| Compound | Symmetry | Functional | Result |
|---|---|---|---|
| SnCdNa2S4 (100) surface | I-4 | r2SCAN meta-GGA | surface energy σ 0.43 J/m^2 |
| Al2Ge2O7 | C2/c | r2SCAN meta-GGA | κ_lat along the highest-conductivity axis (T = 300 K, r²SCAN) 12.50 W/m-K |
| GaAl4Sb5 | Imm2 | at 0 K, r²SCAN | largest linear electro-optic coefficient at constant strain 2.97 pm/V; maximum clamped EO figure of merit n³r/εr (εr in the field direction) 8.81 pm/V; n³r^S in the optimum orientation 109.0 pm/V |
| Y2CS | R-3m | r²SCAN+rVV10 | theoretical density 4.88 g cm⁻³; energy relative to competing phases -45 meV per atom; cohesive energy Ec 6.44 eV/atom |